Calculated properties

compound & space group & functional & compression modulus [GPa] \\
\hline
Cu$_2$In$_2$Sn & P$\bar{3}$m1 & DFT (PBEsol) & 71 \\
W7Ge & Pm-3 & MACE-MPA-0 (machine-learned potential) & 322 \\
ordered AlP$_{0.25}$As$_{0.75}$ & R3m & DFT (PBEsol) & 76 \\
YCuMnGe$_2$ & I$\bar{4}$m2 & HISS & 90 \\